Q: What does transition-state theory on RPBE//r2SCAN+rVV10 give for the reaction O-H* + TiCl4 → O-TiCl3* + HCl (first ligand exchange) on AlN(10-10) terminated by Al–OH and N–H groups (one per surface Al and N, respectively) (lateral cell size 0.93 nm²) (remark: r2SCAN+rVV10 missed its lab check on barriers; a higher saddle may lie on the way; other bonds change too; this method's largest rise lies between other states)?
A: The log10 of the rate of crossing the barrier in s⁻¹ (from the gas at 1 Torr, per free site, 400 °C) is -5.7.

Task: estimate the B3LYP-D4/C-PCM result for the third intermediate (INT3) of Si–Ge bond cleavage by the F⁻ anion in water, SiH2(GeH3)–GeH3 SiGe model cluster (4 further explicit waters, etchant at 1 mol/L, associative path; at this point: with the bond broken and a new group on the center).
Answer: Si-Ge distance (bond to the leaving group) 4.478 Å

Task: estimate the PBEsol at r2SCAN's lattice result for a nitrogen dopant on an arsenic site neighboring a silicon dopant on a gallium site in cubic gallium arsenide (charge -1, Cs symmetry, local vibrational mode: the 2nd highest of 5).
Answer: harmonic wavenumber (64-site cell, one k-point) 542 cm-1

Q: What does vdW-DF2 give for GeH4 on the bare copper (100) surface (coverage 0.99 per nm², reacted: split into GeH3 (on Cu) and H (on Cu), 1 Ge-H bond opened) (remark: the same calculation in r2SCAN+rVV10 missed its lab check)?
A: The reactive adsorption energy from the gas (negative if exothermic) is -0.15 eV.